DFT results

r²SCAN+rVV10 gives beta-V2O5 a shear modulus of 48 GPa and an elastic modulus of 115 GPa.